[DFT (LDA)] Mg3Ru (I4/mmm), neutral Ru vacancy, 32-atom cell: density of states within about 0.4 eV of the Fermi level = 0.538 states/eV per atom
[DFT-PBEsol] rhombohedral MgRhF6 (R-3): density of states within about 0.4 eV of the Fermi level = 0.623 states/eV per atom, spin polarisation near the Fermi level = -58.32 %, largest spin moment on one atom = 0.574 μB
[DFT (LDA)] hexagonal Sc3Ru2IrAl3 (P-62m), neutral ruthenium vacancy, 27 atoms/cell: density of states within about 0.4 eV of the Fermi level = 0.691 states/eV per atom
[DFT-r2SCAN] ZrPtSe2Te2 (P-3m1): density of states within about 0.4 eV of the Fermi level = 0.284 states/eV per atom
[DFT-PBEsol] cubic Nb15Rh (Pm-3m), zirconium incorporated on the niobium sublattice (site 4 of 4), 1 out of 30: density of states within about 0.4 eV of the Fermi level = 1.152 states/eV per atom
[DFT-r2SCAN] monoclinic Hf3Zr3Ti2N8 (Cm), neutral nitrogen vacancy (next to 4 Hf, 1 Ti and 1 Zr), 48 atoms/cell: density of states within about 0.4 eV of the Fermi level = 0.374 states/eV per atom
[DFT-HSE06] A15 Nb3Ir, palladium incorporated on the niobium sublattice, 1 out of 24: density of states within about 0.4 eV of the Fermi level = 0.506 states/eV per atom
[DFT-HSE06] rhombohedral Sc2HfN2 (R-3m): density of states within about 0.4 eV of the Fermi level = 0.422 states/eV per atom
[DFT-HSE06] ZrIrSn (P-62c), Cd substituting for Sn, 1 in 12: density of states within about 0.4 eV of the Fermi level = 0.273 states/eV per atom
[DFT-PBEsol] YAg2Al (Fm-3m), Au substituting for Ag, 1 in 32 (remark: doubtful: the k-mesh, or the interpolation on it, may be too coarse): density of states within about 0.4 eV of the Fermi level = 0.458 states/eV per atom
[DFT-r2SCAN] β-Nb2C, cerium incorporated on the niobium sublattice, 1 out of 18: density of states within about 0.4 eV of the Fermi level = 0.573 states/eV per atom
[DFT-PBEsol] rhombohedral CaMnIn4Se8 (R3m), sulfur incorporated on the selenium sublattice (next to 4 In), 1 out of 16: density of states within about 0.4 eV of the Fermi level = 0.185 states/eV per atom, spin polarisation near the Fermi level = 42.47 %, net spin moment of the cell = 9.473 μB, largest spin moment on one atom = 4.150 μB
[DFT-HSE06] rhombohedral Ti3TaC2 (R-3m), neutral titanium vacancy, 24 atoms/cell: density of states within about 0.4 eV of the Fermi level = 0.414 states/eV per atom
[DFT-PBEsol] hexagonal Sr3FeN3 (P63/m), neutral iron vacancy, 28 atoms/cell: density of states within about 0.4 eV of the Fermi level = 0.457 states/eV per atom, spin polarisation near the Fermi level = -2.85 %, net spin moment of the cell = 1.825 μB, largest spin moment on one atom = 1.248 μB
[r²SCAN+rVV10] triclinic W3ReSSe7 (P1), molybdenum incorporated on the tungsten sublattice (next to 2 S and 4 Se), 1 out of 6 (remark: doubtful: the cells may differ in a second way, such as a distortion that only some of them made, so their differences needn't come from the stated change): density of states within about 0.4 eV of the Fermi level = 0.168 states/eV per atom
[rev-vdW-DF2] trigonal TaPt4Se7Te3 (P3m1), phosphorus incorporated on the selenium sublattice (site 5 of 7), 1 out of 21: density of states within about 0.4 eV of the Fermi level = 0.395 states/eV per atom